Al$_3$NiSc$_3$Si$_2$ (P-62m) by r²SCAN -> formation energy -0.77 eV/atom
AlInY$_6$ (P4/mmm) by r²SCAN -> formation energy -0.26 eV/atom
CsPo$_2$Sc (P6$_3$/mmc) by r²SCAN+rVV10 shifted to the HSE06 gap -> refractive index at long wavelengths 2.83, electronic permittivity 8.02, refractive index at 589 nm 3.57, birefringence at long wavelengths 0.238, birefringence at 589 nm 0.572, onset of direct absorption at 1 per μm 1.86 eV
Pd$_2$PtTa (I-4m2) by r²SCAN -> states at the Fermi level per eV per atom of its element (Ta 5d) 0.56, states at the Fermi level per eV per atom of its element (Pd 4d) 0.14, states at the Fermi level per eV per atom of its element (Pt 5d) 0.12